First-principles data

Sr2AgZn (P21/m, #11) by r2SCAN meta-GGA => L* value 85, a* coordinate in CIELAB color space 0.00, b* value 8, CIELAB chroma 8